DFT results

Calculations on GaAl4As3Sb2 (space group No. 160) with HSE06 yield a calculated minimum direct band gap of 0.865 eV.
With PBEsol, we obtain for a neutral Y vacancy in M'-YTaO4 (space group P2/c) (24-atom cell) a mean outward relaxation of the nearest neighbours around the defect of 0.160 Å and a max. displacement of host atoms of 0.323 Å.
When the (111) surface of SrF2 (Fm-3m) is measured, the surface energy is 0.42 J/m² (single crystal, (111) face, cleavage). Calculations on the (111) surface of strontiofluorite (SrF2) (10.2 Å thick) with WC yield a surface energy σ of 0.48 J/m2.
Calculations on a neutral titanium antisite on the strontium site (20-fold site) in NaSr2LaTi4O12 (space group No. 111) (40-atom supercell, elemental reference states) with r2SCAN (remark: doubtful: it includes the strain energy of another functional's geometry) yield a defect formation energy of 4.00 eV.
Calculations on oxygen replacing phosphorus in Cu2HfP2 (space group No. 164) (1 in every 12 substituted) with MACE-MPA-0 (machine-learned potential) yield a substitutional energy of -1.54 eV.
With PET-MAD-S 1.6 (machine-learned potential), we obtain for the orthorhombic NiGe(001) surface (11.5 Å thick) a surface energy σ of 1.51 J/m2.
Calculations on CoAgSi2 (space group No. 26) with PBEsol yield a volume per atom of 13.7 Å³ per atom.
Calculations on antimony replacing germanium in Ti2SiGe (space group No. 47) (with 25% antimony) with PBEsol yield a D(E) averaged from about 0.4 eV below to about 0.4 eV above E_F of 0.662 states/eV per atom.